* olivine FeLiPO$_4$, element: Li, share: 35: HSE06 mean voltage for removing all the Li, by HSE06 with that share of exact exchange 3.27 V